r2SCAN+rVV10 predicts that a surface Al atom (bonded to 3 O, and to O of the adsorbate; 0.4 Å above the adsorbate-free surface's top heavy atom) beside reacted hexafluoroacetylacetone (enol) (split into C5HF6O2 (on Al) and H (on O)) on bare α-Al2O3(0001) (coverage 0.73 per nm²) (remark: other products may be lower) has a minimum Al–O bond length of 1.70 Å, a maximum Al–O bond length of 1.83 Å and a r(Al_surf–O_ads) of 1.84 Å.